| Compound | Space group | System | Theory | Direction-averaged hole mass mh (harmonic mean) [m_e] |
|---|---|---|---|---|
| cubic Cs2NaNF6 | Fm-3m | at 6 GPa | SCAN+rVV10 | 6.804 |
| orthorhombic SO2 | Aea2 | at 1 GPa | PBEsol+D3 | 1.496 |